| formula | symmetry | theory | mean density of states in a window of roughly ±0.2 eV centred on E_F [states/eV per atom] |
|---|---|---|---|
| tetragonal CaLu2Ru | P4/mmm, tetragonal | LDA | 0.679 |